Computed values

Calculations on TiNbO₄(1 0 0) in I4̄m2 (3.9 Å film) with DFT (LDA) yield a work function of 4.3 eV. With DFT-PBE, we obtain for the (11-20) surface of LiNbO2 in P63/mmc (5.8 Å film) a mean distance to the nearest neighbour of 1.974 Å, a distance between the film's outermost nuclei of 4.299 Å and a shortest distance between two atoms of 1.956 Å. Calculations on RbAlO₂ (rubidium aluminate) in Pna2₁ with DFT-PBE yield a calculated smallest direct gap of 3.738 eV. With r2SCAN+D3(BJ), we obtain for Ge₃C in R3m (remark: doubtful: it includes the strain energy of another functional's geometry) a formation energy of 0.5 eV per atom. With DFT (LDA), we obtain for SnPtS₂Se₂ in P2/m (remark: doubtful: the gap is so narrow that the bands may be inverted) an electron effective mass of 0.27 electron masses. Calculations on the (100) surface of Ga2PAs in P-4m2 (9.8 Å film) with HSE06@PBE yield a calculated smallest direct gap of 2.086 eV. Experiment gives GaP0.5As0.5 (alloy, F-43m) a smallest direct gap of 2.04 eV (polycrystal, 1e+17 carriers per cm³, 300 K, electroreflectance). Calculations on the (010) surface of ReSb4 in P-1 (6.5 Å film) with optB88-vdW (remark: doubtful: it includes the strain energy of another functional's geometry) yield a surface energy of 0.5 J/m². With DFT-PBE, we obtain for the (001) surface of Mg2AgCuAs2 in P-4m2 (13.3 Å film) a surface energy of 0.5 J/m². With vdW-DF-cx, we obtain for F on the O site (FO) (site 8 of 10) in Ta₃NbO₁₀ in Pm (10% F) a calculated widest gap near the Fermi level of 1.906 eV and a calculated gap between filled and empty levels of 0.000 eV. With DFT-PBE, we obtain for cubic rubidium trifluorocadmate a calculated widest gap near the Fermi level of 3.109 eV and a calculated gap between filled and empty levels of 3.109 eV. With DFT-PBE, we obtain for alpha-HAlO₂ a calculated widest gap near the Fermi level of 6.050 eV and a calculated gap between filled and empty levels of 6.050 eV. With DFT-PBE, we obtain for the (11-20) surface of PdNi in R-3m (6.7 Å film) a surface energy of 1.7 J/m². Calculations on a neutral Se vacancy (site 2 of 3) in a sheet of Ge4SSe3 (32-atom cell) with DFT-r2SCAN (remark: doubtful: the k-points may have missed a band edge, or a crossing of bands) yield an ionization energy of 4.6 eV. With DFT-PBEsol, we obtain for ScInO₃ in R3c a calculated band gap of 2.8 eV. With PET-OMAD-S (machine-learned potential), we obtain for Ga substituting for Zn in rock-salt ZnO in Fm-3m (1 in 16) a substitution energy of -0.1 eV. Calculations on Bi on the Se site (BiSe) (site 2 of 2) in Cd₅Se₄Te in I4̄m2 (25% Bi) with PBE0 (remark: doubtful) yield a net spin moment of the cell of 0.249 μB and a largest spin moment on one atom of 0.118 μB.